DFT results

Formula & Symmetry & Method & Calculated direct gap E_g,dir [eV] \\
\hline
InGaS2 & R3m & HSE12 & 2.319 \\